{"compound": "V64NiAl31C32", "space_group": "P-6m2", "method": "DFT-r2SCAN", "energy of formation [eV per atom]": -0.58}
{"compound": "BaRh4Sb12", "space_group": "#204", "method": "r²SCAN+rVV10", "energy of formation [eV per atom]": -0.53}
{"compound": "ordered Cd0.25Zn0.75Te", "space_group": "#215", "method": "HSE06+D3", "energy of formation [eV per atom]": -0.51}
{"compound": "CeCu4Ga", "space_group": "#65", "method": "DFT-r2SCAN", "energy of formation [eV per atom]": -0.26}
{"compound": "Tl2CaSe2", "space_group": "#166", "method": "r²SCAN+rVV10", "energy of formation [eV per atom]": -1.17}
{"compound": "Bi2Sn3O9", "space_group": "P63/m", "method": "DFT-HSE06", "energy of formation [eV per atom]": -1.27}
{"compound": "ErYAl", "space_group": "#62", "method": "DFT-r2SCAN", "energy of formation [eV per atom]": -0.34}
{"compound": "Hf3InN", "space_group": "#221", "method": "DFT-r2SCAN", "energy of formation [eV per atom]": -0.80}